r2SCAN run on TaNbO5 in Cm finished: energy relative to the C2/m order with 0% unlike pairs = 1.827 meV/atom